First-principles data

Within r²SCAN+rVV10, a (110)-oriented surface of InNbTeO5(TeO3) (space group #29) is found to have a surface energy per unit area of 1.05 J/m^2.

Within LDA, a (110)-oriented surface of Mo5Cr4 (space group #139) (no spin) is found to have a surface energy per unit area of 3.15 J/m^2.

Within r²SCAN+rVV10, a (010)-oriented surface of AgPbBr3 (space group #63) is found to have a surface energy per unit area of 0.31 J/m^2.

A (331)-oriented surface of ordered ScMg0.5Hg0.5 (space group #225) was studied in r2SCAN, where its surface energy per unit area equals 1.22 J/m^2.

Within r2SCAN, a (001)-oriented surface of HfTaN2 (space group #123) is found to have a surface energy per unit area of 1.53 J/m^2.

The (10-11) surface of SrBi2O6 (space group P-31m) was studied in r2SCAN, where its surface energy per unit area equals 0.78 J/m^2.

Within r2SCAN, a (001)-oriented surface of K4OI2 (space group #139) is found to have a surface energy per unit area of 0.09 J/m^2.

Within r²SCAN+rVV10, a (0001)-oriented surface of Pd20Sb7 (space group #148) is found to have a surface energy per unit area of 1.51 J/m^2.

Within r²SCAN+rVV10, a (211)-oriented surface of La4Bi3 (space group #220) is found to have a surface energy per unit area of 0.94 J/m^2.

Within r²SCAN+rVV10, a (210)-oriented surface of CdSiN2 (space group #33) is found to have a surface energy per unit area of 2.05 J/m^2.

A (021)-oriented surface of CaMgF4 (space group #15) was studied in r2SCAN, where its surface energy per unit area equals 0.54 J/m^2.

A (201)-oriented surface of HfSb (space group #198) was studied in r2SCAN, where its surface energy per unit area equals 1.21 J/m^2.

A (110)-oriented surface of Zr3P (space group #86) was studied in r2SCAN, where its surface energy per unit area equals 1.82 J/m^2.

The (210) surface of NiIrSi (space group Pnma) (no spin) was studied in r2SCAN, where its surface energy per unit area equals 1.85 J/m^2.

A (10-1)-oriented surface of YHf2N3 (space group #12) was studied in r2SCAN, where its surface energy per unit area equals 1.51 J/m^2.

Within r²SCAN+rVV10, the (211) surface of Nd5AgSe8 (space group I-4) is found to have a surface energy per unit area of 0.76 J/m^2.